DFT results

1. monoclinic AlNbO$_{4}$ in C2/m, #12: PBEsol, on the structure from r2SCANh electronic permittivity in PBEsol 4.18
2. Ba$_{2}$ZnN$_{2}$ in I4/mmm, #139: PBEsol, on the structure from B3LYP electronic permittivity in PBEsol 7.07
3. lithiophilite (LiMnPO$_{4}$): PBEsol, on the structure from r2SCAN+U electronic permittivity in PBEsol 3.33